We ran LAK on r2SCAN geometries on ZnTe (F-43m) with In replacing 1.56% of the Zn atoms (2.8×10²⁰ cm⁻³) (periodic dopant array, charge state q = 0, cell fixed to the undoped r2SCAN+rVV10 lattice, no SOC) (remark: not checked against measurements) and found that its conduction band energy at the L point with respect to the CBM in the pristine host is 0.255 eV and its doping-induced change in the conduction valley offset E_L − E_c is 0.016 eV.
We ran r2SCAN on HSE06 geometries on a Ta_i center in alpha-Al2O3 (charge +2, spin 1/2, about Ci symmetry, nucleus: Al with 6 O at 1.80 to 2.01 Å, 2.9 Å from the atom with the most spin, mean of 2 alike) (remark: this charge is never the stable one) and found that its Voronoi atomic spin population ρ is 0.005 electrons.